HSE06 gives a substitutional Pt impurity at the Ga site in wurtzite gallium nitride (charge 0, spin 3/2, about C3v symmetry, nucleus: Ga with 4 N at 1.94 to 1.96 Å, 5.21 Å from the atom with the most spin) (remark: the isotropic part lacks core polarization) a ⁶⁹Ga principal hyperfine coupling constant (smallest in magnitude) of 2.12 MHz, a middle principal value of A(⁶⁹Ga) by magnitude of 2.12 MHz and a principal value of A(⁶⁹Ga) with the greatest magnitude of 3.10 MHz.
HSE06 gives a substitutional P impurity at the Ga site in zincblende gallium arsenide (space group F-43m) (charge +1, spin 1/2, about C3v symmetry, nucleus: Ga with 4 As at 2.45 to 2.46 Å, 6.16 Å from the atom with the most spin, mean of 6 alike) (remark: the isotropic part lacks core polarization) a ⁶⁹Ga principal hyperfine coupling constant (smallest in magnitude) of 43.3 MHz, a middle principal value of A(⁶⁹Ga) by magnitude of 43.7 MHz and a principal value of A(⁶⁹Ga) with the greatest magnitude of 47.6 MHz.
HSE06 predicts that a substitutional Cr impurity at the Ga site in monoclinic gallium oxide (charge +1, spin 1, on the Ga site with 6 O at a mean 2.00 Å, about Cs symmetry, nucleus: Ga with 4 O at 1.83 to 1.86 Å, 3.33 Å from the atom with the most spin, mean of 2 alike) (remark: the isotropic part lacks core polarization) has a ⁶⁹Ga principal hyperfine coupling constant (smallest in magnitude) of 16.3 MHz, a middle principal value of A(⁶⁹Ga) by magnitude of 16.4 MHz and a principal value of A(⁶⁹Ga) with the greatest magnitude of 20.2 MHz.
HSE06 gives antisite Zn on the In sublattice in IGZO (InGaZnO4) (space group P2/m) (Ga and Zn ordered in rows, charge 0, spin 1/2, on the In site with 6 O at a mean 2.19 Å, about C2h symmetry, nucleus: Ga with 5 O at 1.87 to 2.17 Å, 3.89 Å from the atom with the most spin, mean of 2 alike) (remark: the isotropic part lacks core polarization) a ⁶⁹Ga principal hyperfine coupling constant (smallest in magnitude) of -4.34 MHz, a middle principal value of A(⁶⁹Ga) by magnitude of -4.54 MHz and a principal value of A(⁶⁹Ga) with the greatest magnitude of -4.76 MHz.